When ScZrBi in P4/nmm is calculated with HSEsol (remark: without LO-TO splitting), the top zone-centre optical mode is 248 1/cm.
We ran r2SCAN+rVV10 on VN2S6 in R3 ((0001) plane strained biaxially by +2.25%) and found that its DOS within ~0.2 eV of EF is 0.369 states/eV per atom.
We ran HSE06 on MoCu3Al2 in P4/mmm and found that its DOS within ~0.2 eV of EF is 0.164 states/eV per atom.
When Cs2TeS2 in Cmc2_1 is calculated with HSE06, the V/N is 38 Å3/atom.
When Ni2CuIn in P4/mmm is calculated with SevenNet-0 (machine-learned potential), the ΘD (elastic) is 297.2 K.
We ran PBEsol on Ca3SeC3 in P-6m2 (-2.25% [0001] uniaxial strain, lateral dimensions fixed) and found that its elastic strain energy is 4.657 meV atom⁻¹ and its axial stress under uniaxial loading (tensile positive) is -3.043 GPa.
We ran PBEsol on Sr2AsI in R-3m (uniaxial [1-100] strain of +1.5%) and found that its elastic strain energy is 1.163 meV atom⁻¹ and its axial stress under uniaxial loading (tensile positive) is 0.721 GPa.
When Ca2TeI2 in R-3m (on the lattice of Sr2TeI2) is calculated with PBE0+SOC, the theoretical energy gap is 4.1 eV.
When Cs2LiScCl6 in Fm-3m is calculated with HSE06, the theoretical energy gap is 5.4 eV.
We ran GLLB-SC on ordered PbHg0.5Zn0.5S2 in P3m1 (with the lattice vectors of Cd2HgZnS4) and found that its theoretical energy gap is 0.6 eV.
We ran HSE06 on TiMo5Al2C4 in P3m1 and found that its theoretical energy gap is 0.0 eV.
When TiMoVCrC2 in P4mm is calculated with HSEsol, the lowest q = 0 optical phonon frequency ν_opt (minus sign if imaginary) is 168.7 1/cm.
When GaBP2 in P-4m2 (uniaxial [100] strain of +0.8%) is calculated with r²SCAN, the elastic strain energy is 0.729 meV atom⁻¹ and the axial stress under uniaxial loading (tensile positive) is 1.808 GPa.
When Ti2NiSi2 in P4/mbm is calculated with r2SCAN-L, the theoretical energy gap is 0.0 eV.
We ran r²SCAN on Ti4SiC2As in P-6m2 and found that its DOS within ~0.2 eV of EF is 0.396 states/eV per atom.
We ran HSE06 on ordered CdSe0.5Te0.5 in I-42d (external pressure of 0.5 GPa) (remark: without LO-TO splitting) and found that its top zone-centre optical mode is 180 1/cm.
When RbY2InS4 in P-6m2 (+1% biaxial strain in the (11-20) plane) is calculated with CHGNet 0.3.0 (machine-learned potential), the elastic strain energy is 0.920 meV atom⁻¹ and the ⟨σ∥⟩ (tension positive) is 0.514 GPa.
When In7Pb2 in P-31m is calculated with PBEsol, the lowest q = 0 optical phonon frequency ν_opt (minus sign if imaginary) is 28.74 1/cm.
We ran vdW-DF-C09 on SrAuZn2Ge in I4mm and found that its theoretical energy gap is 0.0 eV.
We ran vdW-DF3-opt2 on In6Te3Se2S in P1 and found that its effective mass of electrons is 0.16 m₀.
When CsPbBiCl6 in P312 is calculated with TASK, the theoretical minimum direct band gap is 5.096 eV.
When ordered AgScS0.5Se1.5 in C2 is calculated with PET-OMat-S (machine-learned potential), the enthalpy of formation is -1.0 eV per atom.
When L10 AuCu in P4/mmm (-0.8% uniaxial strain along [001]) is calculated with N12, the theoretical energy gap is 0.0 eV.
When MgHf2C in R3m is calculated with SCAN, the V/N is 18 Å3/atom.
When KRhSe2 in R3m ((0001) plane strained biaxially by +1.5%) is calculated with rev-vdW-DF2, the elastic strain energy is 3.968 meV atom⁻¹ and the ⟨σ∥⟩ (tension positive) is 1.770 GPa.
We ran BEEF-vdW on Zr2NiSi2 in Immm and found that its enthalpy of formation is -0.9 eV per atom.
We ran PBEsol on RuPt2Cd in P4/mmm and found that its V/N is 15 Å3/atom.
When HfAgGa in P-6m2 is calculated with PBEsol+SOC, the enthalpy of formation is -0.3 eV per atom.
We ran PBEsol on Hf4PtPd in P4/mmm and found that its enthalpy of formation is -0.6 eV per atom.
When RaSrSTe in R3m (+3% [0001] uniaxial strain, lateral dimensions fixed) is calculated with PBEsol, the elastic strain energy is 5.956 meV atom⁻¹ and the axial stress under uniaxial loading (tensile positive) is 1.800 GPa.
We ran Hartree-Fock on SnTaNbO6 in Cm (+1% biaxial strain in the (001) plane) (remark: doubtful: it relaxed to a cell whose proportions differ from the given one's by over 8%) and found that its V/N is 17 Å3/atom.
When InPtPd2 in P4/mmm is calculated with SOGGA11, the V/N is 16 Å3/atom.